Computed values

SnSi4C5 (P3m1)
functional: GFN1-xTB (tight binding)
electron band mass: 0.59 m_e

AlGa3O6 (R3), (0001) biaxial strain, ε = +3%
functional: r2SCAN+D3(BJ)
electron band mass: 0.25 m_e